First-principles data

- monoclinic V₄C₃ (space group C2/m): LDA (remark: doubtful: it includes the strain energy of another functional's geometry) heat of formation -0.5 eV/atom
- LiAlSe2 (space group R-3m): SCAN heat of formation -1.2 eV/atom
- tetragonal Ti₃Al (space group I4/mmm): RPA@r²SCAN heat of formation -0.3 eV/atom; vs observed: Ti3Al (ε): formation enthalpy -110 kJ/mol
- cubic Au₄Ca₄Bi₃Sb (space group P4̄3m): PBEsol heat of formation -0.8 eV/atom
- Sc2ZrGa (space group Pmmm): PBEsol heat of formation -0.3 eV/atom
- rhombohedral Na₃PSe₃S (space group R3m): mBEEF heat of formation -0.9 eV/atom
- tetragonal Mg₅PdIn (space group P4/mmm): PBEsol heat of formation -0.3 eV/atom
- rhombohedral HgInPSe (space group R3m): PET-MAD-S 1.6 (machine-learned potential) heat of formation -0.3 eV/atom
- hexagonal Pt₃Cu (space group P6₃/mmc): WC heat of formation -0.1 eV/atom
- Zn2Sn2BiP2As (space group C2): r2SCAN heat of formation -0.1 eV/atom
- orthorhombic LaSrSb₂As₂ (space group Amm2): HSE06 (remark: doubtful: it includes the strain energy of another functional's geometry) heat of formation -1.0 eV/atom
- monoclinic AgAl₂S₃I (space group Cm): PBEsol heat of formation -0.8 eV/atom
- CsRbAuF6 (space group Cm): PET-MAD-S 1.6 (machine-learned potential) heat of formation -2.1 eV/atom
- AgSbS3 (space group Cmcm): PBEsol heat of formation -0.1 eV/atom
- monoclinic Au₂P₂Se₃S (space group Cm): HSE06+D3(BJ) (remark: doubtful: it includes the strain energy of another functional's geometry) heat of formation 0.0 eV/atom
- orthorhombic Ti₃Ag₂NiGaAl₂ (space group Amm2): r2SCAN heat of formation -0.3 eV/atom
- Ba3SrAu2O4Cl2 (space group Cm): r2SCAN heat of formation -2.3 eV/atom
- monoclinic GaAl₃P₃Sb (space group Cm): r2SCAN heat of formation -0.5 eV/atom
- tetragonal Ca₂La₄PdPt₅ (space group I4/mmm): PBEsol heat of formation -0.9 eV/atom
- Ag2CdPbS4 (space group I-42m): PET-MAD-S 1.6+D3(BJ) (machine-learned potential) heat of formation -0.4 eV/atom
- TaNbSi4 (space group Cm): r2SCAN heat of formation 0.0 eV/atom
- tetragonal KNa₃O₂ (space group P4̄m2): r2SCAN heat of formation -1.3 eV/atom
- cubic In₇Al (space group Fm3̄m): HSE06 (remark: doubtful: it includes the strain energy of another functional's geometry) heat of formation 0.1 eV/atom
- trigonal TiMo₂S₄Se₂ (space group P3̄m1): PET-OMat-S (machine-learned potential) (remark: doubtful: it includes the strain energy of another functional's geometry) heat of formation -0.8 eV/atom
- cubic Ti₄Ir₃RhSb₄ (space group P4̄3m): PET-OMAD-S (machine-learned potential) heat of formation -0.8 eV/atom
- BaAu2SnSe4 (space group I222): rSCAN (remark: doubtful: it includes the strain energy of another functional's geometry) heat of formation -0.8 eV/atom
- trigonal Ta₂ZrTiN₄ (space group P3m1): SCAN (remark: doubtful: it includes the strain energy of another functional's geometry) heat of formation -1.5 eV/atom
- trigonal MgHgZnS₃ (space group P3m1): PBEsol heat of formation -0.8 eV/atom
- HfPbGe2O8 (space group Cmm2): r²SCAN+rVV10 (remark: doubtful: it includes the strain energy of another functional's geometry) heat of formation -2.1 eV/atom
- tetragonal YScCu (space group I4mm): HSE06 heat of formation -0.1 eV/atom
- W2Ti2Ge3Si5 (space group P4mm): HSE06 heat of formation -0.3 eV/atom
- tetragonal VAg₃Cu₂ (space group P4/mmm): r2SCAN (remark: not the ground state; doubtful) heat of formation 0.2 eV/atom